crystal & symmetry & system & functional & remark & result \\
\hline
monoclinic ordered Hf₀.₅Zr₀.₅O₂ & Pc & Ge at the Hf position, polar orthorhombic phase, Hf and Zr in alternate (001) planes, charge +1, spin 1/2, about C1 symmetry, nucleus: Zr with 7 O at 2.01 to 2.39 Å, 2.39 Å from the atom with the most spin & PBEsol on HSE06 geometries & - & ⁹¹Zr quadrupole coupling constant CQ -48.0 MHz; spin density integrated over the atom's Voronoi cell -0.004 electrons \\
monoclinic ZrO₂ & - & O interstitial, charge +1, spin 1/2, about C1 symmetry, nucleus: Zr with 8 O at 2.10 to 2.30 Å, 2.19 Å from the atom with the most spin & r2SCAN on HSE06 geometries & this charge is never the stable one; the sign means little, as η is near 1 & ⁹¹Zr quadrupole coupling constant CQ 32.7 MHz \\
tetragonal ZrSiO₄ & I4₁/amd & Si monovacancy, charge -3, spin 1/2, about Cs symmetry, nucleus: Zr with 8 O at 1.98 to 2.41 Å, 2.15 Å from the atom with the most spin & DD-PBE0 on HSE06 geometries & this charge is never the stable one & ⁹¹Zr quadrupole coupling constant CQ 17.0 MHz; spin density integrated over the atom's Voronoi cell -0.006 electrons \\
monoclinic HfO2 & P21/c & Zr on Hf's site, charge -1, spin 1/2, about C1 symmetry, nucleus: Zr with 7 O at 2.11 to 2.30 Å, part of the defect and with the most spin & hybrid DFT (HSE06) & not checked against measurements & ⁹¹Zr quadrupole coupling constant CQ -25.7 MHz; asymmetry parameter η 0.71 \\
c-Si & - & Zr interstitial defect, charge 0, spin 1, about C3v symmetry, nucleus: Zr with 10 Si at 2.48 to 2.83 Å, part of the defect and with the most spin & r2SCAN on HSE06 geometries & not checked against measurements; the ground state is unsure; not fully relaxed & ⁹¹Zr quadrupole coupling constant CQ 8.31 MHz \\
low quartz (SiO₂) & - & Si monovacancy paired with Zr at the Si position, charge -1, spin 1/2, about C1 symmetry, nucleus: Zr with 6 O at 1.96 to 2.42 Å, part of the defect, 2.42 Å from the atom with the most spin & r2SCAN on HSE06 geometries & - & ⁹¹Zr quadrupole coupling constant CQ -59.9 MHz; spin density integrated over the atom's Voronoi cell -0.005 electrons \\